{"formula": "CoLi₃MnNiO₆", "sg": "C2, monoclinic", "xc": "HSEsol", "remark": "the highest polar mode's", "zone-center TO phonon frequency [cm-1]": 646}
{"formula": "wakefieldite (yttrium vanadate)", "xc": "r²SCAN+D4", "remark": "the highest polar mode's", "zone-center TO phonon frequency [cm-1]": 827}
{"formula": "3R-copper indium oxide", "xc": "r²SCAN0", "remark": "the highest polar mode's", "zone-center TO phonon frequency [cm-1]": 633}
{"formula": "chalcopyrite zinc tin diphosphide", "sg": "I-42d, tetragonal", "xc": "r²SCANh", "remark": "the highest polar mode's", "zone-center TO phonon frequency [cm-1]": 363}
{"formula": "cubic calcium difluoride", "experiment": "zone-centre TO phonon 261 cm⁻¹ (cubic, 298 K)", "xc": "PBE0", "zone-center TO phonon frequency [cm-1]": 247}
{"formula": "tetragonal strontium molybdate(VI)", "xc": "r²SCAN0", "remark": "the highest polar mode's", "zone-center TO phonon frequency [cm-1]": 840}
{"formula": "tetragonal bismuthyl chloride", "xc": "r²SCAN0", "remark": "the highest polar mode's", "zone-center TO phonon frequency [cm-1]": 513}
{"formula": "γ-cuprous iodide", "experiment": "zone-centre TO phonon 16.5 meV", "xc": "HSEsol", "zone-center TO phonon frequency [cm-1]": 137}
{"formula": "zinc-blende AlAs", "sg": "F-43m", "experiment": "zone-centre TO phonon 362 cm⁻¹ (300 K)", "xc": "rev-vdW-DF2", "zone-center TO phonon frequency [cm-1]": 349}
{"formula": "TiS3", "sg": "P21/m", "xc": "revPBE", "remark": "the highest polar mode's", "zone-center TO phonon frequency [cm-1]": 549}
{"formula": "mcconnellite (copper(I) chromite)", "xc": "PBE+U", "remark": "the highest polar mode's", "zone-center TO phonon frequency [cm-1]": 650}
{"formula": "B2 caesium bromide", "experiment": "zone-centre TO phonon 2.25 THz (CsCl type, infrared absorption)", "xc": "optB86b-vdW", "zone-center TO phonon frequency [cm-1]": 75.7}
{"formula": "rocksalt calcia", "experiment": "zone-centre TO phonon 295 cm⁻¹", "xc": "optB86b-vdW", "zone-center TO phonon frequency [cm-1]": 280}
{"formula": "strontium iron arsenide", "sg": "I4/mmm, tetragonal", "xc": "PBE+U", "remark": "the highest polar mode's", "zone-center TO phonon frequency [cm-1]": 242}
{"formula": "spinel tricobalt tetraoxide", "xc": "HSEsol", "remark": "the highest polar mode's", "zone-center TO phonon frequency [cm-1]": 705}
{"formula": "zinc-blende CuCl", "sg": "F-43m", "experiment": "zone-centre TO phonon 172 cm⁻¹ (zincblende)", "xc": "revTPSS", "zone-center TO phonon frequency [cm-1]": 145}
{"formula": "pretulite (scandium(III) phosphate)", "xc": "r²SCAN+rVV10", "remark": "the highest polar mode's", "zone-center TO phonon frequency [cm-1]": 1077}
{"formula": "rock-salt EuS", "sg": "Fm-3m", "experiment": "zone-centre TO phonon 178.4 cm⁻¹ (cubic, IR measurement)", "xc": "HSE06", "zone-center TO phonon frequency [cm-1]": 169}
{"formula": "YAG (yttrium aluminium garnet)", "sg": "Ia-3d, cubic", "xc": "PBE0", "remark": "the highest polar mode's", "zone-center TO phonon frequency [cm-1]": 791}
{"formula": "CsCl-type thallous iodide", "experiment": "zone-centre TO phonon 53 cm⁻¹ (CsCl type, infrared absorption)", "xc": "r²SCANh", "zone-center TO phonon frequency [cm-1]": 24.6}
{"formula": "rocksalt lead monoselenide", "sg": "Fm-3m, cubic", "experiment": "zone-centre TO phonon 5.5 meV (rock-salt)", "xc": "MS2", "zone-center TO phonon frequency [cm-1]": 48.1}
{"formula": "rocksalt europium monoselenide", "experiment": "zone-centre TO phonon 134 cm⁻¹ (cubic, 2 K, IR measurement)", "xc": "BEEF-vdW", "zone-center TO phonon frequency [cm-1]": 120}
{"formula": "scheelite calcium wolframate", "xc": "r²SCAN+rVV10", "remark": "the highest polar mode's", "zone-center TO phonon frequency [cm-1]": 796}
{"formula": "KF", "sg": "Fm-3m", "experiment": "zone-centre TO phonon 190 cm⁻¹ (cubic)", "xc": "AM05", "zone-center TO phonon frequency [cm-1]": 162}